Crystal	Case	Theory	Remark	Result
model SiOCH: methylated a-SiO2, 2.8 Si-CH3 nm⁻², 1.4 OH nm⁻²	reaction Ru(tmm)(CO)3 → Ru(tmm)(CO)2* + CO (Ru(tmm)(CO)3 = tricarbonyl(trimethylenemethane)ruthenium) at a full inhibitor layer of bis(dimethylamino)dimethylsilane (bound by SiMe2(NMe2)2 + H* → SiC4H12N* + C2H7N; 0.7 per nm²), 1.45 nm² periodic slab model	rev-vdW-DF2//r2SCAN+rVV10	not checked against measurements; one patch of a glass that a learned potential made; the slab may have a lower form	reaction energy between isolated reactants and isolated products 1.48 eV
otherwise hydrogen-terminated Si(110) surface	band of the Si-H stretch of SiH2 bonded to Cl and Ge (2 modes per cell) at the reacting site before the step SiH2Cl* → SiH* + HCl(g) (at two bonded surface atoms (Ge-SiH2Cl and Ge-H)), slab model with a cell area of 1.3 nm²	PBEsol	-	average length of the stretching bonds 1.497 angstrom